## zinc-blende BP [F-43m], (110) surface, 16.1 Å film
HSE06@PBE results
calculated band gap E_g: 1.20 eV
experimental value: bulk BP (zinc blende, F-43m): band gap = 2.0 eV

## Ga2BAs3 [Cmc2_1]
DFT-PBEsol results
calculated band gap E_g: 0.71 eV

## CoMnP [Pnma], S on the P site (SP), 25% S substitution
DFT-PBE results
D(E) averaged from about 0.4 eV below to about 0.4 eV above E_F: 0.532 states/eV per atom
spin polarisation in the vicinity of the Fermi level: -29.10 %
total spin magnetic moment of the cell: 11.41 μB
largest on-site spin moment: 2.653 μB

## silicon, (001) slab, thickness t ≈ 10 Å
DFT-PBEsol results
calculated band gap E_g: 0.00 eV

## w-boron nitride [P6_3mc]
HSE06@PBE results
calculated band gap E_g: 6.62 eV
experimental value: BN (hexagonal, P63/mmc): band gap = 5.9 eV

## hexagonal tungsten disilicide
DFT-PBE results
a-axis lattice constant: 4.614 Å
cell parameter along the c axis: 6.646 Å
calculated density: 9.757 g/cm3
mean NN distance: 2.579 Å
minimum atomic pair distance r_min: 2.573 Å
experimental value: a = 4.61, c = 6.415 Å (hexagonal C40), density = 10.12 g/cm³ (CrSi2 type (C40), X-ray density)

## MoSeTe [P-6m2], As on the Se site (AsSe), 1/8 substitution
PBE+D3(BJ) results
remark: doubtful
total spin magnetic moment of the cell: 0.192 μB
largest on-site spin moment: 0.020 μB

## CuSn3O4 [P4mm]
rVV10 results
a-axis lattice constant: 3.888 Å
cell parameter along the c axis: 9.114 Å

## magnesium, (10-11) slab, thickness t ≈ 11 Å
DFT-PBE results
WF: 3.61 eV

## Pb4TeSSe2 [P4mm]
hybrid DFT (HSE06) results
calculated E_g^dir: 0.635 eV

## SrCl2 [Pnnm], (100) surface, 6.6 Å film
DFT (r2SCAN) results
electron affinity (EA): 1.94 eV

## Hf2ZrC2N [C2]
DFT-PBE results
calculated density: 10.80 g/cm3
mean NN distance: 2.310 Å
mean nearest-neighbour (NN) distance of nitrogen for a coordination number of 6: 2.325 Å
mean nearest-neighbour (NN) distance of carbon for a coordination number of 6: 2.315 Å